LDA run on orthorhombic ordered Ni2Ge0.5Si0.5 (100) surface [#31], t_film = 7.5 Å finished: near-Fermi-level density of states (DOS, window half-width ≈ 0.2 eV) = 0.658 states/eV per atom
rSCAN run on hexagonal Pd6Ge2Si [#174], gallium incorporated on the germanium sublattice (3-fold site), with 25% gallium finished: near-Fermi-level density of states (DOS, window half-width ≈ 0.4 eV) = 0.260 states/eV per atom
r2SCAN run on trigonal ordered HfSe0.5Te1.5 [#156], bismuth incorporated on the tellurium sublattice (site 3 of 3), site fraction 1/12 (remark: doubtful: it includes the strain energy of another functional's geometry) finished: energy of substitution = 1.95 eV
SevenNet-0+D3(BJ) (machine-learned potential) run on TiS3, neutral S vacancy (4-fold site) in a sheet, 32-atom cell, S-rich finished: formation energy E_f = 1.39 eV
HSE06@PBE run on corundum-type diindium trioxide (0001) surface, t_film = 9.8 Å finished: ionization energy = 7.62 eV; vs observed: In2O3 (Ia-3): ionisation energy = 8.15 eV
PBE run on CaF2-type nickel disilicide (110) surface, t_film = 11.5 Å finished: nearest-neighbor distance averaged over all atoms = 2.325 angstrom, slab thickness d between the centres of the outermost atoms = 9.667 angstrom, shortest interatomic distance = 2.281 angstrom
HSE06 run on rhombohedral ordered Na0.5Li0.5Ta0.5Nb0.5O3 [#146] (remark: doubtful: it includes the strain energy of another functional's geometry) finished: E_mix (ref. NaLiNb2O6 and NaLiTa2O6, both R3) = 2.260 meV atom⁻¹
WC run on brookite titanium(IV) oxide (010) surface, t_film = 13.8 Å finished: E_vac − E_CBM = 5.63 eV; vs observed: TiO2 (rutile, P42/mnm): electron affinity = 4 eV